First-principles data

S solute at the fcc Cu Σ3 (111)[11̄0] STGB (coherent twin), substituting for Cu, 1.51 solute atoms per nm²; DFT (r2SCAN) (remark: the solute's site lies off the boundary plane); shortest S-Cu distance 2.52 Å; Bader charge of the S solute -0.75 e; expansion normal to the boundary, relative to the clean one 0.03 Å